Calculated properties

Calculations on tetragonal (P42/nmc) Hf0.5Zr0.5O2 with Sc on 6.25% of the cation sites and compensating vacancies on 1.56% of the O sites (clamped to the polar phase's (111) plane at +3% biaxial strain, in its own lowest orientation, one quasi-random Hf15Zr15Sc2O63 cell) with r2SCAN+rVV10 (remark: the tetragonal cell is distorted, and is tetragonal only on average) yield an ECN(Sc) of 6.1, a mean bond length around Sc of 2.137 angstrom, an ECN(Hf) of 6.4, a mean bond length around Hf of 2.130 angstrom, an ECN(Zr) of 6.4 and a mean bond length around Zr of 2.144 angstrom.
With r2SCAN+rVV10, we obtain for tetragonal (P42/nmc) ZrO2 with Sc on 6.25% of the cation sites and compensating vacancies on 1.56% of the O sites (clamped to the polar phase's (111) plane at +3% biaxial strain, in its own lowest orientation, one quasi-random Zr30Sc2O63 cell) (remark: the tetragonal cell is distorted, and is tetragonal only on average) an ECN(Sc) of 5.7, a mean bond length around Sc of 2.111 angstrom, an ECN(Zr) of 6.5, a mean bond length around Zr of 2.148 angstrom, an ECN(O) of 3.3 and a mean bond length around O of 2.147 angstrom.
Calculations on P21/c HfO2 with 6.25% of the cations replaced by Sc, charge-balanced by O vacancies at 1.56% site concentration (epitaxially strained to the (111) plane of the polar phase at +1% biaxial strain, in its own lowest-energy orientation, single Hf30Sc2O63 SQS) with r2SCAN+rVV10 yield an ECN(Sc) of 6.1, a mean bond length around Sc of 2.116 angstrom, an ECN(Hf) of 6.6, a mean bond length around Hf of 2.115 angstrom, an ECN(O) of 3.4 and a mean bond length around O of 2.112 angstrom.